Simulation summary

According to scalar-relativistic PBE0, the oxygen–niobium neutral-atom pair in isolation (lowest-lying state found, measured from the free-atom dissociation limit) (remark: not checked against measurements) has an interaction potential at an internuclear distance of 1 Å of 33.96 eV, an interaction potential at an internuclear distance of 1.1 Å of 16.28 eV, an interaction potential at an internuclear distance of 1.2 Å of 5.722 eV, an interaction potential at an internuclear distance of 1.3 Å of -0.662 eV and an interaction potential at an internuclear distance of 1.4 Å of -4.410 eV.